DFT results

We ran HSE06 on Mo(In) in bixbyite In₂O₃ in Ia-3 (lowest-energy configuration for each charge state) (remark: not checked against measurements) and found that its relaxation volume ΔV_rel of the +2 charge state, Fermi energy at the valence band edge is -2.4 Å3 and its ΔV_rel (q = +2, EF = EC) is 9.5 Å3.